First-principles data

When a random alloy of B0.933Ga0.067P in P63mc is calculated with r2SCAN, the formation energy is -0.41 eV per atom.
We ran r²SCAN+U on MnSc2SnO6 (01-12) in R3 (2 O termination above Mn, from the bulk band edges) and found that its IP is 5.29 eV.
When Sn on the Hf site neighboring Al on the Hf site in m-hafnium oxide is calculated with r2SCAN, the pairing energy ((Al_Hf-Sn_Hf)^{0} formed from Al_Hf^{0} + Sn_Hf^{0}, energy cost of separating the pair) is 0.05 eV, the pairing energy ((Al_Hf-Sn_Hf)^{-1} formed from Al_Hf^{-1} + Sn_Hf^{0}, energy cost of separating the pair) is 0.09 eV and the pairing energy ((Al_Hf-Sn_Hf)^{-3} formed from Al_Hf^{-1} + Sn_Hf^{-2}, energy cost of separating the pair) is 0.23 eV.
We ran DD-RSH-CAM on the O vacancy in Ba3(VO)2(PO4)4 in P-1 (Wyckoff 2i, at 0.47 0.02 0.19 in direct coordinates) (remark: further charges may be stable) and found that its trap level Et − Ev (+1/+2) is 0.94 eV and its trap depth Ec − Et (+1/+2) is 4.37 eV.
When ordered Cd0.5Zn0.5Te (101) in I-42d (half a layer of Te termination above Zn, from the bulk band edges) is calculated with r²SCAN+rVV10, the conduction band minimum below the vacuum level is 4.42 eV.
We ran r2SCAN on Te in dilute solid solution in TiVN2 in P4/mmm (remark: it replaces V) and found that its dissolution energy at saturation is 6.85 eV and its relaxation volume ΔV_rel is 11.4 Å³ per solute atom.
When Ba6Ga5O (10-11) in R-3c (half a layer of O termination above Ga) is calculated with r2SCAN, the surface energy is 0.63 J m-2.
When H at an interstitial site in zincblende gallium antimonide in F-43m is calculated with HSE06 (remark: the host may rearrange around H_i(-1)), the trap level Et − Ev (−1/+1) is 0.49 eV and the trap depth Ec − Et (−1/+1) is 0.27 eV.